{"formula": "gas-phase ligand exchange WH2Cp2 + Al(CH3)3 → WH2(CH3)Cp + Al(CH3)2Cp", "xc": "ωB97X-D3(BJ)", "W-C distance (reacting bond in the first reactant) [Å]": 2.22, "W-C Mayer bond order (reacting bond in the first reactant)": 2.46, "Hirshfeld charge on the W in the first reactant [e]": 0.17, "Al-C distance (reacting bond in the second reactant) [Å]": 1.96, "Al-C Mayer bond order (reacting bond in the second reactant)": 1.05, "Hirshfeld charge on the Al in the second reactant [e]": 0.59}